Calculated properties

At the GGA-PBE level, BaSrRu2O6 [P4/mmm] shows a density of states within about 0.2 eV of the Fermi level of 0.462 states/eV per atom, a spin polarisation near the Fermi level of -3.06 % and a largest spin moment on one atom of 1.005 μB.
At the PBE+D3(BJ) level, Li2PbGeS4 [No. 82] shows a hole mass (harmonic mean over directions) of 0.954 m_e.
According to GGA-PBE, SnSi3O8 [C2/m] (+1.5% shear strain between [100] and [010]) has a calculated smallest direct gap of 3.049 eV.
According to GGA-PBE, γ-Li3AsO4 (ε_biax = +0.75% in the (001) plane) has an energy relative to the unstrained cell of 0.354 meV/atom and a mean in-plane stress, positive in tension of 0.984 GPa.
At the RPBE level, LaAlO3 [No. 156] shows a formation energy of -2.64 eV/atom. Experimentally, La2Al2O6 (R-3c) has a formation enthalpy of -3588 kJ/mol (298 K).
At the GGA-PBEsol level, Heusler Ru2TiSn [Fm-3m] shows a volume of 15.1 Å³/atom.
According to PET-OMAD-S (machine-learned potential), Hf4Mo2BN [No. 164] (at 8 GPa) has a volume of 15.0 Å³/atom.
According to revPBE, L12 ScIr3 has a calculated band gap of 0.00 eV.
At the LDA level, TiNbGe4 [No. 22] shows a density of states within about 0.2 eV of the Fermi level of 0.362 states/eV per atom.
At the HSE level, Ag4Br3Cl [No. 221] shows a calculated smallest direct gap of 3.865 eV.
According to GFN1-xTB (tight binding), W3ReS6Se2 [No. 156] (remark: doubtful: it relaxed to a cell whose proportions differ from the given one's by over 8%) has a lowest optical phonon at the zone centre (negative if imaginary) of 13.94 cm⁻¹.
At the GGA-PBEsol level, LaIrIn5 [No. 123] (ε_biax = -0.8% in the (001) plane) shows a strain normal to the (001) plane of 0.665 %.